{"formula": "Mg2Ta2Ir3", "sg": "R-3m", "xc": "HSE06", "N(E) within ~0.4 eV of EF [states/eV per atom]": 0.272}